DFT results

crystal & space group & system & functional & remark & result \\
\hline
NiAs-type AlAs & P63/mmc & Hf substituting for Al, 1 in 18 & r2SCAN meta-GGA & - & substitution energy -1.48 eV \\
SrInClBr2 & P21/m & (010) surface, 7.1 Å film & r2SCAN meta-GGA & - & electron affinity 1.85 eV \\
PtRh5 (110) surface & #123 & d_slab = 7.6 Å & vdW-DF-cx & - & work function 5.11 eV \\
Pd6CuZn2 & Fmmm & - & r2SCAN meta-GGA & - & volume 14.1 Å³ per atom \\
YWN3 & C2/m & (010) surface, 5.3 Å film & DFT (PBEsol) & - & electron affinity 4.59 eV \\
In6Rh4La (100) surface & #121 & d_slab = 10.3 Å & r²SCAN+SOC & - & density of states within about 0.2 eV of the Fermi level 0.636 states/eV per atom \\
WGeSi & Fmm2 & As substituting for Si (site 2 of 3), 1 in 12 & r2SCAN meta-GGA & - & density of states within about 0.4 eV of the Fermi level 0.178 states/eV per atom \\
CaIn2Te2S2 & C2 & - & GAM & doubtful: it includes the strain energy of another functional's geometry & formation energy -0.55 eV per atom \\
PdRb2I6 & #87 & neutral I vacancy (5-fold site), supercell size: 36 atoms & HSE06 hybrid DFT & - & net spin moment of the cell 1 μB; largest spin moment on one atom 0.346 μB \\
D019 InNi3 & - & Co at the Ni position, substituted fraction x = 1/18 & PBEsol+DMFT & - & largest lasting moment of a d shell in the paramagnet 1.221 μB; largest instantaneous moment of a d shell 1.689 μB \\
Ni2Zr & #227 & - & mBEEF & - & formation energy -0.43 eV per atom \\
Hf6TeS & #23 & - & AM05 & - & calculated band gap 0.00 eV \\